DFT results

compound	case	functional	remark	result
α-cristobalite SiO₂(101) slab with single (Q3) silanols at a coverage of 4.9 nm⁻²	C atom (in C6H15HfN2; bonded to H, N, C and Hf) of the adsorbed product of the step O-Hf(NEtMe)3* → O-Hf(NEtMe)(NMeCHMe)* + HNEtMe (earlier: Hf(NEtMe)4 binds at O-H and loses NEtMe as HNEtMe), at a coverage of 0.61/nm²	r2SCAN ΔSCF on r2SCAN+rVV10 geometries	not checked against measurements; the product may have lower forms	C 1s XPS peak shift in binding energy, referenced to C with bonds to 2 H, N and C in Hf(NEtMe)4 vapour -1.99 eV; initial-state part of the C 1s shift (relative to C bonded to 2 H, N and C in gaseous Hf(NEtMe)4) -0.84 eV; final-state (screening) part of the C 1s shift (relative to C bonded to 2 H, N and C in gaseous Hf(NEtMe)4) -1.15 eV
(2×2)-O/Ru(0001) (0.25 ML, hcp hollow)	C atom (bonded to 3 H and N; one of 8 alike) of intact adsorbed Mo(NMe2)4, at a coverage of 0.99/nm²	PBEsol ΔSCF on r2SCAN+rVV10 geometries	not checked against measurements; partly dissociated, with a bond stretched by over 18%	core-level C 1s binding-energy shift (relative to C bonded to 3 H and N in gaseous Mo(NMe2)4, after adding the adsorbate-free surface's work function) -0.34 eV
clean α-Al₂O₃(0001) slab	C atom (bonded to 2 O and C, and to O of the surface) of intact adsorbed CF3COOH, at a coverage of 0.73/nm²	r2SCAN ΔSCF on r2SCAN+rVV10 geometries	not checked against measurements; at best metastable, as a reacted form is lower; a bond of the surface opens	C 1s CLS vs. the C site with 2 O and one C as bonded neighbors in gas-phase CF₃COOH -1.61 eV; initial-state C 1s CLS vs. C with 2 O and one C as nearest neighbors in CF₃COOH vapor 0.17 eV; ΔBE_final-state(C 1s) vs. C bonded to 2 O and C in CF₃COOH(g) -1.78 eV